Computed values

Q: What does r2SCAN give for α-metallic uranium?
A: The enthalpy of formation is 0.0 eV per atom.

Q: What does r2SCAN give for Zr16CrAs15 in Im-3m, no. 229?
A: The enthalpy of formation is -1.1 eV per atom.